DFT results

SrBeGe (P6<sub>3</sub>/mmc)
functional: GGA-PBEsol
blueshift of the highest-frequency Raman-active mode under 1% linear compression: 17.9 cm^-1